Simulation summary

formula & symmetry & functional & absorption coefficient at 1550 nm [per μm] \\
\hline
copper zinc tin sulfide (Cu$_2$ZnSnS$_4$) & I$\bar{4}$ & r2SCAN with independent particles and HSE06's gap & 0.00 \\
barium copper zinc antimonide (Ba$_3$CuZnSb$_3$) & R3 & r2SCAN with independent particles and HSE06's gap & 0.00 \\